compound & case & method & remark & segregation energy from its most stable site in bulk Ru (negative if bound) [eV] \\
\hline
interstitial F at the (10 $\bar{6}$ $\bar{4}$ 1)/(8 $\bar{6}$ $\bar{2}$ $\bar{9}$) asymmetric grain boundary (70°) of hcp Ru & MLIP stability rank 57/79 (rank 1 most stable), solute coverage 0.99 atoms/nm² & RPBE & not checked against measurements; it moved off that site as it relaxed & -2.16 \\